First-principles data

crystal, space group, system, theory, remark, result
alpha-aluminum(III) oxide, -, "Zr incorporated on the Al sublattice neighboring Ca incorporated on the Al sublattice, lowest formation energy configuration for each q", HSE06 hybrid DFT, the supercell may bias an open shell's anisotropy; not checked against measurements, "change in formation energy at a hydrostatic volume change of -1.5% (charge -1, Fermi level at the valence band top) 614 meV; change in formation energy at a hydrostatic volume change of +1.5% (charge -1, Fermi level at the valence band top) -598 meV; change in formation energy at -2% biaxial strain in the (001) plane (charge -1, Fermi level at the valence band top) 1544 meV; change in formation energy at +2% biaxial strain in the (001) plane (charge -1, Fermi level at the valence band top) -1692 meV; change in formation energy at -1% strain under uniaxial stress along [100] in the most favourable orientation (charge -1, Fermi level at the valence band top) 261 meV; change in formation energy at +1% strain under uniaxial stress along [100] in the most favourable orientation (charge -1, Fermi level at the valence band top) -305 meV"
a-In–Ga–Zn–O with cation ratio In:Ga:Zn = 4:1:1, -, "O atom (of a hydroxyl; neighbours Ga at 1.93 Å (which has 5 O), In at 2.25 Å (6 O); H at 0.971 Å; 0.97 Å from the defect) at interstitial H (charge +1; as a hydroxyl; nearest metals Ga at 2.3 Å, Ga at 2.6 Å, In at 2.7 Å, Zn at 3.2 Å and In at 3.2 Å)", r2SCAN with a full core hole, such values missed their lab check; a learned potential made the glass, shift of the onset of the O K-edge absorption (relative to the same atom without the defect) 1.64 eV; shift of the centroid of the O K-edge absorption (relative to the same atom without the defect) 1.21 eV
aqueous cleavage of the Ge-Ge bond of Ge(GeH3)2(OH)-GeH3 (a cluster model of germanium) by HF with H3O⁺, -, associative route in 1 M pre-associated etchant with 3 extra explicit solvent waters, ωB97M-V/SMD//B3LYP-D4, this method missed its lab check; ωB97M-V's barriers for Ge and SiGe are far above those from measured etch rates, gas-phase electronic part of the Gibbs energy barrier at 25 °C 221.8 kJ/mol; continuum solvation part of the Gibbs energy barrier at 25 °C -85.4 kJ/mol; zero-point part of the Gibbs energy barrier at 25 °C 1.7 kJ/mol; thermal enthalpy part of the Gibbs energy barrier at 25 °C -8.0 kJ/mol; entropic (-TΔS) part of the Gibbs energy barrier at 25 °C 16.9 kJ/mol
Ga2O3 in the amorphous phase, -, "O atom (bonded to 3 Ga at 1.81 to 2.01 Å), sample 6, generated by quenching, no defect introduced", r2SCAN with semicore states, such values missed their lab check; a learned potential made the glass, quadrupole coupling C_Q of ¹⁷O 5.43 MHz
interface diffusion of Zn along the Cu(111)‖3C-SiC(111) coincidence interface (Si-terminated 3C-SiC), -, "13:9 lattice match, 13.9° rotation, strains of -1.4% and -1.4% in SiC", DFT (PBEsol), the same calculation in r2SCAN missed its lab check; an idealized interface, segregation energy from its most stable site in bulk Cu (negative if bound) 0.00 eV
nitrided SiO2/4H-SiC (polar faces), -, O atom (bonded to 1 C at 1.43 Å and 1 Si at 1.62 Å with an angle of 135°; 2.6 Å from the defect's centre; 0.6 Å into the amorphous SiO2 from the interface at the C face (000-1) of 4H-SiC) at interstitial H (charge +1; at the interface at the C face (000-1) of 4H-SiC) in a stack, PBEsol ΔSCF on HSE06 geometries, atoms' shifts narrowly missed their lab check; one small model of the interface, core-level O 1s binding-energy shift (relative to the same atom without the defect) 0.52 eV; initial-state part of the O 1s shift (relative to the same atom without the defect) 0.58 eV; final-state (screening) part of the O 1s shift (relative to the same atom without the defect) -0.06 eV
Cr at the Σ13 (431)[-111] symmetric tilt grain boundary in bcc Mo, -, "Mo substitutional site, 2.9 Å off the boundary plane, 1 solute/1.01 nm²", r2SCAN meta-GGA, this method missed its lab check, segregation energy from a substitutional site in bulk Mo (negative if bound) -0.04 eV
Pd2Si, P-62m, "W on Pd's site, the lowest of the inequivalent sites", PBEsol on r2SCAN geometries, not checked against measurements, solution energy (against bulk W and bulk Pd) 2.44 eV